Calculated properties

formula, symmetry, case, method, remark, highest phonon wavenumber at q = 0 (without LO–TO splitting) [cm⁻¹]
CoAu2CuSn2, "Immm, orthorhombic", +0.75% [100] uniaxial strain, DFT (PBEsol), not the ground state; without LO-TO splitting, 198